Simulation summary

DFT-HSE06 predicts that the point defect Cr$_\text{Si}$ in beta-Si$_3$N$_4$ (charge +1, spin 1/2, about Cs symmetry, nucleus: N with 2 Si at 1.76 to 1.77 Å and 1 Cr at 1.77 Å, 1.77 Å from the atom with the most spin, mean of 3 alike) has a principal ¹⁴N hyperfine value (smallest in size) of -4.24 MHz, a principal ¹⁴N hyperfine value (middle in size) of -8.13 MHz, a principal ¹⁴N hyperfine value (largest in size) of -16.9 MHz and a core-polarization part of the isotropic ¹⁴N hyperfine coupling of 4.43 MHz.